Simulation summary

gaseous HONH | ωB97M-V//ωB97X-D3(BJ) (remark: not checked against measurements) | adiabatic ionization energy: 9.48 eV
gaseous PMe(OSiMe3), name: methyl(trimethylsiloxo)phosphorus | ωB97M-V//ωB97X-D3(BJ) (remark: not checked against measurements) | adiabatic ionization energy: 6.69 eV
gaseous SnH2(NEt2), name: (diethylamido)dihydridotin | ωB97M-V//ωB97X-D3(BJ) (remark: not checked against measurements) | adiabatic ionization energy: 6.48 eV
gaseous Al(iBu)2, name: diisobutylaluminium | r2SCAN-D4//ωB97X-D3(BJ) | adiabatic ionization energy: 5.64 eV
gaseous Ni(CO)(NCMe), name: (acetonitrile)(carbonyl)nickel | ωB97M-V//ωB97X-D3(BJ) (remark: not checked against measurements) | adiabatic ionization energy: 5.95 eV
gaseous SCl3, name: sulfur trichloride | r2SCAN-D4//ωB97X-D3(BJ) | adiabatic ionization energy: 8.16 eV
gaseous Mo(cod), name: (1,5-cyclooctadiene)molybdenum | ωB97M-V//ωB97X-D3(BJ) (remark: not checked against measurements; a ground state's spin is unsure) | adiabatic ionization energy: 6.06 eV
gaseous MoCl4(OEt), name: tetrachloro(ethoxo)molybdenum | B2GP-PLYP-D3(BJ)//ωB97X-D3(BJ) (remark: not checked against measurements; the ion is at best metastable) | adiabatic ionization energy: 8.15 eV
gaseous NH2I, name: iodoamine | r2SCAN-D4//ωB97X-D3(BJ) (remark: not checked against measurements) | adiabatic ionization energy: 8.79 eV | vertical electron affinity: 0.21 eV | adiabatic electron affinity (the anion is in loosely held pieces): 1.65 eV | anion vertical detachment energy (the anion is in loosely held pieces): 3.33 eV
gaseous Mo(EtCp), name: (ethylcyclopentadienyl)molybdenum | ωB97M-V//ωB97X-D3(BJ) (remark: not checked against measurements) | adiabatic ionization energy (the cation is rearranged): 5.49 eV | vertical electron affinity: 0.76 eV | adiabatic electron affinity: 0.96 eV | anion vertical detachment energy: 0.99 eV
gaseous ZrBr, name: zirconium monobromide | ωB97M-V//ωB97X-D3(BJ) (remark: not checked against measurements; a ground state's spin is unsure) | adiabatic ionization energy: 6.49 eV | vertical electron affinity: 1.12 eV | adiabatic electron affinity: 1.18 eV
gaseous RhO(OH)2, name: dihydroxooxorhodium | B2GP-PLYP-D3(BJ)//ωB97X-D3(BJ) (remark: not checked against measurements; a ground state's spin is unsure) | adiabatic ionization energy: 10.36 eV | adiabatic electron affinity: 2.10 eV | anion vertical detachment energy: 2.47 eV
gaseous Ru(O)H, name: hydridooxoruthenium | r2SCAN-D4//ωB97X-D3(BJ) (remark: not checked against measurements; a ground state's spin is unsure) | adiabatic ionization energy: 9.26 eV | adiabatic electron affinity: 1.32 eV | anion vertical detachment energy: 1.34 eV
gaseous AlClI, name: chloroiodoaluminium | B2GP-PLYP-D3(BJ)//ωB97X-D3(BJ) | adiabatic ionization energy: 7.43 eV
gaseous Ge(NHMe)3, name: tris(methylamido)germanium | ωB97M-V//ωB97X-D3(BJ) (remark: not checked against measurements) | adiabatic ionization energy: 5.66 eV
gaseous NiCl2(NH3), name: amminedichloronickel | r2SCAN-D4//ωB97X-D3(BJ) (remark: not checked against measurements; a ground state's spin is unsure) | adiabatic ionization energy: 9.67 eV
gaseous SiH(SiH3)2, name: hydridobis(silyl)silicon | ωB97M-V//ωB97X-D3(BJ) | adiabatic ionization energy: 7.26 eV
gaseous Ta(NMe2), name: (dimethylamido)tantalum | ωB97M-V//ωB97X-D3(BJ) (remark: not checked against measurements; a ground state's spin is unsure) | adiabatic ionization energy: 6.66 eV
gaseous NsBu2, name: di-sec-butylaminyl radical | CCSD(T)//ωB97X-D3(BJ) (remark: not checked against measurements) | adiabatic ionization energy (the cation is rearranged): 4.59 eV | vertical electron affinity: 0.61 eV | anion vertical detachment energy: 1.01 eV
gaseous RuOI, name: iodooxoruthenium | r2SCAN-D4//ωB97X-D3(BJ) (remark: not checked against measurements; a ground state's spin is unsure) | adiabatic ionization energy: 8.90 eV | adiabatic electron affinity: 2.44 eV
gaseous NCl3, name: nitrogen trichloride | PBE0-D3(BJ)//ωB97X-D3(BJ) (remark: not checked against measurements) | adiabatic ionization energy: 9.38 eV | vertical electron affinity: 1.14 eV | adiabatic electron affinity (the anion is much stretched): 2.48 eV | anion vertical detachment energy (the anion is much stretched): 3.62 eV
gaseous Ir(OH), name: hydroxoiridium | CCSD(T)//ωB97X-D3(BJ) (remark: not checked against measurements) | adiabatic ionization energy: 8.76 eV
gaseous CI, name: iodomethylidyne radical | PBE0-D3(BJ)//ωB97X-D3(BJ) | adiabatic ionization energy: 8.72 eV
gaseous NiClBr, name: bromochloronickel | ωB97M-V//ωB97X-D3(BJ) (remark: not checked against measurements; a ground state's spin is unsure) | adiabatic ionization energy: 10.76 eV
gaseous SnCl3(NEt2), name: trichloro(diethylamido)tin | r2SCAN-D4//ωB97X-D3(BJ) (remark: not checked against measurements; the ion is at best metastable) | adiabatic ionization energy: 7.89 eV
gaseous Mo(CNMe), name: (methyl isocyanide)molybdenum | B2GP-PLYP-D3(BJ)//ωB97X-D3(BJ) (remark: not checked against measurements; a ground state's spin is unsure; spin-contaminated) | adiabatic ionization energy: 5.14 eV | vertical electron affinity: 0.67 eV | adiabatic electron affinity: 0.72 eV
gaseous RuCl2(CO)2, name: dicarbonyldichlororuthenium | CCSD(T)//ωB97X-D3(BJ) (remark: not checked against measurements; a ground state's spin is unsure) | adiabatic ionization energy: 9.44 eV
gaseous CH3CH2CH2CH2CH2CH2CH2CH2 | ωB97M-V//ωB97X-D3(BJ) (remark: not checked against measurements) | adiabatic ionization energy (the cation is rearranged): 6.72 eV
gaseous BCl(O2CH), name: chloro(formato)boron | ωB97M-V//ωB97X-D3(BJ) (remark: not checked against measurements) | adiabatic ionization energy: 7.46 eV
gaseous GeFBr3, name: tribromofluorogermane | ωB97M-V//ωB97X-D3(BJ) (remark: not checked against measurements) | adiabatic ionization energy: 10.65 eV | vertical electron affinity: 0.99 eV | adiabatic electron affinity: 2.22 eV | anion vertical detachment energy: 3.49 eV
gaseous NbBr4, name: niobium tetrabromide | ωB97M-V//ωB97X-D3(BJ) (remark: not checked against measurements) | adiabatic ionization energy: 7.68 eV | vertical electron affinity: 2.51 eV | adiabatic electron affinity: 2.92 eV | anion vertical detachment energy: 3.17 eV
gaseous MoCp(CO)2, name: dicarbonyl(cyclopentadienyl)molybdenum | PBE0-D3(BJ)//ωB97X-D3(BJ) (remark: a ground state's spin is unsure) | adiabatic ionization energy: 6.92 eV